{"formula": "FeSeS", "sg": "P21/c", "case": "(010) surface, 8.3 Å film", "xc": "HISS", "calculated smallest direct gap [eV]": 2.736}
{"formula": "BiGaO3", "sg": "Pcca", "xc": "HISS", "calculated smallest direct gap [eV]": 3.779}